hydrogenation of the surface acac ligand to Hacac* by H₂O*, leaving OH*, on Ir(100), Hacac: acetylacetone (enol), acac: acetylacetonate by harmonic transition-state theory on RPBE//rev-vdW-DF2 -> log10 of the forward rate constant in s⁻¹ at 200 °C, per site at unit coverages 2.3, log10 of the forward rate constant in s⁻¹ at 300 °C, per site at unit coverages 3.7, log10 of the forward rate constant in s⁻¹ at 400 °C, per site at unit coverages 4.8, base-10 logarithm of the per-site reverse rate constant in s⁻¹ at 300 °C and unit coverages 4.9
monoclinic zirconium dioxide, pair made of a zirconium monovacancy and chlorine incorporated on the oxygen sublattice (VZr–ClO), charge state -1, 3-fold coordinated O site, C1 symmetry by r²SCAN -> Cl-O bond distance at the defect site 1.668 Å, total magnetic moment (spin contribution) 0 Bohr magnetons